First-principles data

r2SCAN + SOC gives NbRuB (space group Pmma) (r2SCAN structure, axes b < c < a) an areal ballistic conductance for transport normal to the (111) plane of 0.662 ×10¹⁵ S/m².